Computed values

amorphous indium gallium zinc oxide with an atomic ratio of In:Ga:Zn = 4:2:3, metal with the most spin at an O vacancy holding one H (charge 0; with one electron trapped on metals) by HSE06 on r2SCAN geometries (remark: not checked against measurements; a learned potential made the glass; this method's Ga and In couplings were 30 to 70% too small in two measured radicals; the isotropic part lacks core polarization; such forms are almost never the stable ones; most sites may ionize in a larger cell; some sites have a separate and much higher structure than the next lower charge's) → A_iso for ¹¹⁵In (mean, 8 In sites) 4129 MHz, ¹¹⁵In isotropic hyperfine constant A_iso (lowest of the 8 sites at which that atom is In) 2384 MHz, ¹¹⁵In isotropic hyperfine parameter a_iso (upper end of the range over 8 sites where that metal is In) 6876 MHz, 1σ spread of ¹¹⁵In A_iso over 8 sites where that metal is In 1702 MHz, ¹¹⁵In A_iso, averaged over the 3 sites where it is bonded to 3 O 5121 MHz, ¹¹⁵In A_iso, averaged over the 3 sites where it is bonded to 4 O 4053 MHz
zinc-blende SiGe (space group F-43m), Ta on Si's site, an ordered alloy, charge -1, spin 1, about Td symmetry, nucleus: Ta with 4 Ge at 2.52 Å, part of the defect and with the most spin by DFT-HSE06 (remark: transition-metal guests' couplings missed their lab check; much of the isotropic part may be the PAW potential's error; the PAW potential made test molecules' isotropic parts too large; the orbital term is left out, and may be large; the isotropic part lacks core polarization; in a test radical the isotropic part was over 25% off the all-electron value) → ¹⁸¹Ta hyperfine matrix eigenvalue with the smallest absolute value -105 MHz, principal ¹⁸¹Ta HFCC (second largest in magnitude) -105 MHz, principal ¹⁸¹Ta hyperfine coupling constant (largest in magnitude) -105 MHz
aqueous etching of the Hf-O bond in a Hf(OH)₃-OZr(OH)₃ cluster modelling doped or mixed HfO₂ by anionic OH⁻, explicit solvation by 3 extra waters, 1 molar etchant, hydrolytic mechanism by r2SCAN-D4/SMD//B3LYP-D4 (remark: this method missed its lab check; the change with temperature is unreliable; the metal has fewer neighbors than in many solids, so may react far more easily than its film; the metal may hold too few waters; ωB97M-V's barriers on metals are below measured ones; forms with a further bridge, which can be much lower, were left out) → common logarithm of the transition-state theory (TST) rate per bond per second in 1 molar etchant at 80 °C 4.7
clean Si(100)-p(2×2) surface with asymmetric dimers, surface Si atom (bonded to 3 Si, and to O of the adsorbate; 0.3 Å below the adsorbate-free surface's top heavy atom; one of 2 alike) beside reacted RuO4 (inserted into a surface Si-Si bond), 0.85 nm⁻² coverage by r2SCAN+rVV10 (remark: other products may be lower) → length of the shortest silicon–silicon bond 2.33 Å, largest bond length d(Si–Si) 2.44 Å, r(Si_surf–O_ads) 1.63 Å
gold dialuminide (space group Fm3̄m, No. 225), zirconium substitutional on aluminum, element-rich limits at μi = μi(pure element) or where a vacancy formation energy reaches zero, other compounds neglected by DFT-r2SCAN (remark: not checked against measurements) → solution energy of Zr under Au-rich conditions, relative to bulk Zr -0.11 eV, solution energy of Zr under Al-rich conditions, relative to bulk Zr 0.61 eV
isolated Co adatom at a close-packed step edge of Rh(100) by transition-state theory on RPBE with PBEsol's prefactor (remark: the same calculation in r2SCAN+rVV10 missed its lab check on barriers; the prefactor is assumed, and may be tenfold off) → frequency per pathway of exchange descent at the step edge at 25 °C 0.0065 s⁻¹, frequency per pathway of exchange descent at the step edge at 100 °C 5.9 s⁻¹, frequency per pathway of exchange descent at the step edge at 250 °C 14000 s⁻¹, frequency per pathway of exchange descent at the step edge at 400 °C 1e+06 s⁻¹
bare (11̄02) surface of α-Al₂O₃, ordered monolayer of the amine C18H39N (R-NH2 → RNH2*, R = octadecyl), areal density 4.11 nm⁻², 1-molecule supercell by optB88-vdW on rev-vdW-DF2 geometries (remark: this kind of calculation missed its lab check; such changes were mostly too negative) → Φ_coated − Φ_uncoated (step in E_vac at zero band bending) -2.18 eV
2H-aluminium nitride, antimony substitutional on nitrogen, charge +2, spin 1, about Cs symmetry, nucleus: Sb with 4 Al at 2.44 to 2.56 Å, part of the defect and with the most spin by DFT-HSE06 (remark: the isotropic part lacks core polarization) → isotropic HFCC a_iso of antimony-121 62.8 MHz, b(¹²¹Sb) (hyperfine convention A∥ = a + 2b) -233 MHz
reaction Ru(hfac)2(CO)2* → Ru(CF3C(O)CC(CF3)O)(hfac)(CO)2* + H* on Ru(0001) precovered with 5.0 O per nm², 1.59 nm² cell, hfac: hexafluoroacetylacetonate by rev-vdW-DF2 (remark: this method missed its lab check on clean surfaces' barriers; the barrier may be too high, as the path starts above the reactants' lowest state) → forward barrier Ea,fwd, referenced to the adsorbed reactant 1.37 eV, ETS(covered) − ETS(clean), both relative to the gas phase 1.27 eV
product complex of the gas-phase protolysis Ni(EtCp)2 + HCl → Ni(EtCp)Cl + EtCpH, triplet; EtCpH: 1-ethylcyclopentadiene by r2SCAN-D4//ωB97X-D3(BJ) (remark: not checked against measurements) → H(298 K) − ΣH(free reactants, 298 K) -34.3 kJ/mol
the reaction Ni(CO)4* → Ni(CO)3* + CO* on Si-terminated NiSi2(111) precovered with 5.2 I per nm², 1.15 nm² cell by r2SCAN+rVV10//rev-vdW-DF2 (remark: the same calculation in rev-vdW-DF2 missed its lab check on clean surfaces' barriers; only an estimate, as no saddle converged; it binds differently on the clean surface) → ETS(covered) − ETS(clean), both relative to the gas phase 0.24 eV
a-In-Ga-O (cation ratio In:Ga = 1:2), O atom (bonded to 3 Ga; 2.58 Å from the defect) at an O vacancy holding one H (charge -1; as H on metal; the missing O was bonded to 1 In and 2 Ga; nearest metals Ga at 1.7 Å, Ga at 1.9 Å, In at 2.2 Å, In at 3.2 Å and Ga at 3.5 Å) by HSE06 on r2SCAN geometries (remark: such values missed their lab check; a learned potential made the glass; the structure isn't a minimum in HSE06; metals trap two of the electrons, and in HSE06 such forms are almost never as stable as charge +1) → ¹⁷O quadrupole coupling constant (C_Q) 6.89 MHz
subsurface interstitial Si beneath the ferromagnetic Ni(100) surface, 1.8 Si atoms/nm², lowest-energy site 2.15–4.3 Å below the surface by rev-vdW-DF2 (remark: metastable, as a structure with a displaced host atom lies over 1 eV lower) → maximum relaxation distance of any host atom 0.70 Å, host deformation energy 3.47 eV
hafnium(IV) carbide (space group Fm3̄m, No. 225), vacancy-assisted gallium migration, Hf-substitutional, in a pair with V_Hf, rich limits at Δμi = 0 or zero vacancy formation energy, whichever is reached first, without other compounds by DFT-r2SCAN (remark: this method missed its lab check; a lower resting form isn't counted; a lower path may be missing; diffusion in real samples may be far faster) → Ea for diffusion, equilibrium cv, Hf-rich 11.27 eV, Ea for diffusion, equilibrium cv, C-rich 9.83 eV
CuAl2 (space group I4/mcm), Si-C pair (Si on Cu's site and interstitial C), θ phase structure, 96-site supercell, 3.83 Å apart, sharing 1 host neighbour, C beside 4 Al by RPBE on rescaled r2SCAN geometries (remark: not checked against measurements; the lone Si has another site of nearly the same energy; may not be converged with the k-mesh) → binding energy of the complex (positive if association is favoured) -0.036 eV
Sb in place of Si at the coincidence heterointerface of tetragonal MoSi₂(110) and pure Ti(0001), A = 0.71 nm² per solute, coincidence lattice of 4:9 surface meshes, azimuthal rotation 0.1°, Ti strained by 2.8% and 2.5% by DFT-PBEsol (remark: the same calculation in r2SCAN missed its lab check; an idealized interface, with no sites tried inside the Ti; a lower structure may exist; a lower, rearranged form isn't counted; the conductor would break within itself first) → Rice-Wang embrittlement energy per solute atom, signed negative for embrittlers and positive for cohesion enhancers, solute ending up on the Ti fracture surface -1.43 eV
ZB indium monophosphide, potassium substitutional on indium, charge state -2, off-center K, free-carrier scattering neglected, defect concentration 1×10²⁰ cm⁻³ by PBEsol (partly with r2SCAN force constants) + T-matrix and Boltzmann transport (remark: the same calculation in r2SCAN missed its lab check on dopants that give free carriers; the defect's scattering is probably a little low) → average defect scattering rate of 0.5 THz phonons from the force-constant difference alone 0.42 ns⁻¹, average defect scattering rate of 1 THz phonons from the force-constant difference alone 170 ns⁻¹, average defect scattering rate of 1.5 THz phonons from the force-constant difference alone 98 ns⁻¹, average defect scattering rate of 2 THz phonons from the force-constant difference alone 77 ns⁻¹, average defect scattering rate of 3 THz phonons from the force-constant difference alone 20 ns⁻¹
Si–Ge bond cleavage in SiF₃-Ge(SiH₃)₃ (a cluster model of SiGe) by OH⁻ in aqueous solution, extra explicit waters: 3, etchant: 1 M, mechanism: associative, path: alternative to the lowest found by ωB97M-V/C-PCM//B3LYP-D4 (remark: this method missed its lab check; rough, as a constrained structure stands in for a saddle; ωB97M-V's barriers for Ge and SiGe are far above those from measured etch rates) → largest free energy barrier at 25 °C measured from the reactants or any preceding minimum 41.6 kJ/mol
low-k organosilicate glass (SiCOH) with a 1:3 CH3:Si ratio (Si₃₀C₁₀O₅₅H₃₀ supercell), reaction Si-O + HBr → Si-Br + H-O of one molecule with one Si-O bond, single typical site: bond length 1.61 Å, Si under attack with 4 O neighbors, departing O with 2 Si neighbors and a bond angle of 138° by r2SCAN+rVV10 (remark: not checked against measurements; the glass is a bond-switching model) → insertion energy of the intact molecule from the gas phase to a site beside the bond in the empty glass -0.44 eV
amorphous indium gallium zinc oxide with an atomic ratio of In:Ga:Zn = 1:3:2, O atom (bonded to 2 Ga and 1 Zn; 3.11 Å from the defect) at an O vacancy with one H 3.9 Å away (charge -1; as H on metal; the missing O was bonded to 1 Ga and 3 Zn; the metals nearest to the vacant site are Ga at 1.6 Å, Zn at 1.6 Å, Ga at 2.0 Å, Ga at 3.2 Å and Ga at 3.3 Å) by DFT-r2SCAN (remark: not checked against measurements; a learned potential made the glass; it may ionize in a larger cell; metals trap two of the electrons, and in HSE06 such forms are almost never as stable as charge +1; without the cell's charged background, about 0.2 eV higher per unit of positive charge; with the core hole its sign may differ) → ΔEB(O 1s, initial state) with respect to the pristine-film O average -0.23 eV, O 1s binding energy shift without final-state effects, relative to the same atom in the absence of the defect -0.17 eV
MgZnO₂(Pmc21):Ge_Zn 6.25%, 1.3×10²¹ cm⁻³, chemically ordered alloy, supercell of neutral dopants, lattice constants from undoped r2SCAN, m dopant site, SOC not included by HSE06 on r2SCAN geometries (remark: not checked against measurements; another form is close in energy, and other methods may prefer it) → shift caused by doping in the lowest of the levels split from the top of the valence band -0.243 eV, spectral weight of the lowest VBM-derived level 14 %, shift of the second-lowest VBM sublevel (doped − undoped) 0.053 eV, weight of the second-lowest split VBM level in the spectral function 66 %
N₂O* → N₂* + O* step on iridium(111) carrying 2.5 preadsorbed N,N'-dimethylacetamidinate (Me-amd) ligands per nm², 1.61 nm² cell, Me-amd: N,N'-dimethylacetamidinate by r2SCAN+rVV10//rev-vdW-DF2 (remark: the same calculation in rev-vdW-DF2 missed its lab check on clean surfaces' barriers) → forward barrier Ea,fwd, referenced to the adsorbed reactant 0.06 eV, transition-state energy relative to the separately adsorbed products 2.05 eV, saddle-point energy with respect to the gaseous reactant -1.19 eV
hexagonal lanthanum sesquioxide, germanium–oxygen complex (Ge_La–Oᵢ), defect charge 0, electron spin 1/2, point symmetry ~C1 by r2SCAN on HSE06 geometries (remark: this charge is never the stable one) → total spin-up minus spin-down population of the Ge atoms 0.00 electrons, total spin-up minus spin-down population of the La atoms 0.00 electrons, total spin-up minus spin-down population of the O atoms 1.00 electrons
gas-phase dissociative ionization e⁻ + TiCl3(SMe) → TiCl3 + SMe⁺ (rearranged) + 2 e⁻ by r2SCAN-D4//ωB97X-D3(BJ) (remark: not checked against measurements) → thermochemical threshold at 0 K 10.89 eV
monoclinic ZrO2 (space group P21/c), Se on O's site, on the O site with 3 Zr neighbours at a mean 2.09 Å, net spin 0 μB at charge +4 and 1 μB at charge +3, in a metastable form at charge +4 by HISS (remark: it has rearranged away from the named sites; one charge is never the lowest (negative U); such values missed their lab check) → reorganisation energy λ for q = +4, starting at the q = +3 equilibrium geometry 2.40 eV, Huang–Rhys factor S for relaxation in charge state +4 from the geometry of charge state +3 43, energy of the effective phonon mode at charge +4, 1D configuration coordinate for the +4/+3 transition 54 meV, reorganisation energy λ for q = +3, starting at the q = +4 equilibrium geometry 1.67 eV, Huang–Rhys factor S for relaxation in charge state +3 from the geometry of charge state +4 71, energy of the effective phonon mode at charge +3, 1D configuration coordinate for the +4/+3 transition 21 meV
wurtzite beryllium monoxide, boron substitutional on oxygen, charge state -3, free-carrier scattering neglected, directionally averaged by HSE06 (partly with r2SCAN force constants) + T-matrix and Boltzmann transport (remark: the same calculation in r2SCAN missed its lab check on dopants that give free carriers; the defect's scattering is probably a little low) → threshold defect concentration (10% decrease in lattice thermal conductivity κ_lat, 300 K) 4.4e+18 cm^-3, threshold defect concentration (50% decrease in lattice thermal conductivity κ_lat, 300 K) 5.2e+19 cm^-3
gas-phase oxygen transfer Rh(hfac)(CO) + N2O → RhO(hfac)(CO) + N2, hfac: hexafluoroacetylacetonate by ωB97M-V//ωB97X-D3(BJ) (remark: this method missed its lab check on activation energies; a far lower saddle may exist) → transition-state enthalpy relative to the separated reactants at 298 K for the triplet pathway 104.4 kJ/mol
gaseous Ir(OAc)3, name: tris(acetato)iridium by binary-encounter-Bethe (BEB) theory on G0W0 levels//ωB97X-D3(BJ) (remark: not checked against measurements) → electron-impact TICS at 70 eV 30.5 Å², electron-impact TICS at 100 eV 30.6 Å², electron-impact TICS at 200 eV 25.5 Å², electron-impact TICS at 500 eV 15.6 Å², electron-impact TICS at 1000 eV 9.59 Å²
SiHI₂/Si-covered δ-Ni₂Si(100) (b < a < c, Ni-terminated, 13.4 Si/nm²), slab area 1.05 × 10⁻¹⁴ cm² per cell by rev-vdW-DF2 (remark: the surface itself rearranges) → sum of net atomic Bader charges over the adsorbate -0.14 e, change in work function due to adsorption -0.05 eV, harmonic ν_max of the adsorbate 2135 cm⁻¹
rock salt GaN with Be on 16.7% of the cation sites and Ti on 16.7% of the cation sites, stress-free, one quasi-random Ga32Be8Ti8N48 cell by r2SCAN+rVV10 → effective coordination number of Ga 5.8, average bond length of Ga 2.091 Å, effective coordination number of Ti 5.5, average bond length of Ti 2.055 Å, effective coordination number of Be 3.0, average bond length of Be 1.707 Å
gaseous Ta(OEt), name: ethoxotantalum by binary-encounter-Bethe (BEB) theory on G0W0 levels//ωB97X-D3(BJ) (remark: not checked against measurements) → k_ion (Maxwellian electrons, kBT = 2 eV) 2.9e-15 m³/s, k_ion (Maxwellian electrons, kBT = 3 eV) 1.2e-14 m³/s, k_ion (Maxwellian electrons, kBT = 5 eV) 4.4e-14 m³/s, k_ion (Maxwellian electrons, kBT = 10 eV) 1.5e-13 m³/s
diamond-cubic Ge (space group Fd-3m), C on Ge's site next to S on Ge's site, at the measured lattice, charge +1, spin 1/2, about C3v symmetry, nucleus: S with 3 Ge at 2.40 Å, part of the defect, 3.29 Å from the atom with the most spin by r2SCAN on HSE06 geometries → CQ(³³S) 24.1 MHz, N↑ − N↓ in the atom's Voronoi cell 0.020 electrons